Compound	Space group	System	Functional	Adhesion energy per unit area on MgO(001) from r2SCAN DFT [J/m2]	Wetting ratio on MgO(001) (r2SCAN)
Bi3Sc4Te	Cmmm	-	r2SCAN	0.37	0.38
BeNb2	I4/mcm	partner: MgO(001)	r2SCAN	1.41	0.25